Formula & Symmetry & Case & Theory & Remark & Surface energy γ [J/m²] \\
\hline
TaGe$_{2}$ & P6$_{2}$22, No. 180 & (0001)-oriented surface, 6.7-Å-thick slab & GGA-PBE & doubtful: it includes the strain energy of another functional's geometry & 1.7 \\
ScTaO$_{4}$ & C2/m, No. 12 & (001)-oriented surface, 19.5-Å-thick slab & MACE-MPA-0 (machine-learned potential) & - & 0.6 \\